When Hf0.9Sr0.1O1.9 in contact with 4H-SiC is calculated with r2SCAN (remark: a learned potential made the glass), the density of the dielectric is 8.561 g/cm3 and the ε_inf (insulator) is 3.993.